1. AuCoCuSn₃(10-10) [P-3m1], 7.0 Å slab: PET-OMat-S (machine-learned potential) surface energy per unit area 0.73 J/m2
2. Fe₂Ni₆Pd(001) [C2/m], 14.3 Å slab: GGA-PBEsol DOS near EF (about ±0.2 eV) 1.239 states/eV per atom, spin polarization ratio near the Fermi energy -72.50 %, maximum local spin moment 2.862 Bohr magnetons
3. AlAsGaN(100) [Pmn2₁], 5.2 Å slab: r2SCAN meta-GGA VBM depth below vacuum 5.28 eV
4. GaAl2P2Sb [I-4m2]: r2SCAN meta-GGA unit-cell edge length a 4.025 Å, cell length c 17.16 Å
5. Ge₂Si [Pmm2], neutral silicon vacancy (site 3 of 4), 48-atom host supercell, Si-rich regime: PET-MAD-S 1.6 (machine-learned potential) ΔEf 3.21 eV
6. IrNbZn [P-62m], magnesium at the zinc position, 1 out of 9: r2SCAN meta-GGA unit-cell edge length a 7.425 Å, cell length c 2.892 Å, average distance from the dopant site to its 12 nearest neighbors 2.843 Å, relative variation of the volume per atom 0.749 %
7. Ca2PtAu [P4/mmm], (110) surface, 9.9 Å film: GGA-PBEsol (remark: doubtful) DOS near EF (about ±0.2 eV) 0.473 states/eV per atom
8. dihafnium selenide (Hf₂Se), (0001)-oriented film, roughly 12 Å in thickness, outermost Hf sites occupied by Ti: DFT-LDA net magnetic moment μ 0.32 μ_B/atom
9. SiN2 [Pa-3], F substituting for N, 1 in 16: RS-DDH theoretical largest spacing between adjacent energy levels near the Fermi level 5.866 eV, theoretical HOMO-LUMO gap 5.866 eV
10. Br₄I₂Rb₂Ti(010) [C2/m], 7.5 Å slab: AM05 VBM depth below vacuum 5.81 eV
11. Si₁₅Sn [Pmm2], germanium at the silicon position (site 2 of 11), 1 out of 30: HISS theoretical largest spacing between adjacent energy levels near the Fermi level 1.089 eV, theoretical HOMO-LUMO gap 1.089 eV
12. IrMg₆Pd₂(10-10) [P-3m1], 7.9 Å slab: HSE06 hybrid DFT theoretical bandgap energy 0.00 eV